Na$_{2}$LiPO$_{4}$ (space group Cmc2$_{1}$) was studied in r²SCAN, where its formation energy equals -2.38 eV per atom.

Within r²SCAN, Mg2Rh5H13 (space group P4/mmm) is found to have a formation energy of -0.11 eV per atom.

Within r²SCAN, FeTa$_{3}$S$_{6}$ (space group P6$_{3}$22) is found to have a formation energy of -1.16 eV per atom.

Within r²SCAN+U, Ag$_{3}$Co$_{2}$Cl$_{10}$ (space group R$\bar{3}$) is found to have a formation energy of -0.62 eV per atom.

LiAg2PS4 (space group I-42m) was studied in r²SCAN+rVV10, where its formation energy equals -0.50 eV per atom.

Pt6Al3Si (space group Pmn21) (no spin) was studied in GGA-PBE, where its formation energy equals -0.81 eV per atom.

Within r²SCAN, Th$_{7}$Al$_{3}$ (space group P6$_{3}$mc) (spin polarisation off) is found to have a formation energy of -0.11 eV per atom.

Within HSEsol, Al$_{2}$Se$_{3}$ (space group Pca2$_{1}$) is found to have a formation energy of -0.98 eV per atom. Experimentally, Al2Se3 (phase not stated) has a formation enthalpy of -540 kJ/mol (298 K).

Within GGA-PBE, InSb$_{2}$S$_{4}$Cl (space group C2/m) is found to have a formation energy of -0.48 eV per atom.

BiSnO$_{2}$Br (space group P4/mmm) was studied in r²SCAN+rVV10, where its formation energy equals -1.29 eV per atom.

Within GGA-PBE, D022 NbGa$_{3}$ is found to have a formation energy of -0.30 eV per atom.

Within r²SCAN+rVV10, CsTl$_{2}$Au$_{3}$Te$_{3}$ (space group R$\bar{3}$c) (spin polarisation off) is found to have a formation energy of -0.36 eV per atom.